alpha-Al<sub>2</sub>O<sub>3</sub> [R-3c, #167], substitutional ruthenium impurity at the aluminum site (Ru<sub>Al</sub>), charge +2, spin 3/2, about C3 symmetry, nucleus: O with 4 Al at 1.85 to 2.00 Å, 3.48 Å from the atom with the most spin, mean of 3 alike
functional: HSE06
smallest-magnitude principal value of the ¹⁷O hyperfine tensor: -0.10 MHz
¹⁷O HFC principal value A<sub>ii</sub> (second largest in magnitude): -0.14 MHz
¹⁷O principal hyperfine coupling constant (largest in magnitude): -1.82 MHz
core spin-polarisation contribution to A<sub>iso</sub>(¹⁷O): 0.27 MHz

monoclinic ZrO2 [P21/c], C on O's site next to N on O's site, charge 0, spin 1/2, on the O site with 4 Zr at a mean 2.21 Å and the O site with 3 Zr at a mean 2.09 Å, about C1 symmetry, nucleus: O with 4 Zr at 2.12 to 2.28 Å, 3.4 Å from the atom with the most spin
functional: HSE06
remark: this charge is never the stable one
smallest-magnitude principal value of the ¹⁷O hyperfine tensor: -5.98 MHz
¹⁷O HFC principal value A<sub>ii</sub> (second largest in magnitude): -6.07 MHz
¹⁷O principal hyperfine coupling constant (largest in magnitude): -12.7 MHz
core spin-polarisation contribution to A<sub>iso</sub>(¹⁷O): 1.40 MHz

orthorhombic HfO<sub>2</sub> [Pca2<sub>1</sub>, #29], substitutional tantalum impurity at the hafnium site (Ta<sub>Hf</sub>), charge 0, spin 1/2, about C1 symmetry, nucleus: O with 3 Hf at 2.03 to 2.14 Å, 3.47 Å from the atom with the most spin
functional: HSE06
remark: the electron may be partly the host's own
smallest-magnitude principal value of the ¹⁷O hyperfine tensor: -5.08 MHz
¹⁷O HFC principal value A<sub>ii</sub> (second largest in magnitude): -5.11 MHz
¹⁷O principal hyperfine coupling constant (largest in magnitude): -7.94 MHz
core spin-polarisation contribution to A<sub>iso</sub>(¹⁷O): 0.51 MHz